According to r2SCAN, a substitutional molybdenum impurity at the silicon site in 4H-SiC (P63mc, #186) (on the 2a site with 4 C neighbours at a mean 1.88 Å) has a distance from the Mo atom to its nearest neighbour, C (charge +1) of 1.99 Å, a displacement of the Mo atom from the lattice site (charge +1) of 0.06 Å, a distance from the Mo atom to its nearest neighbour, C (charge 0) of 2.04 Å and a displacement of the Mo atom from the lattice site (charge 0) of 0.09 Å.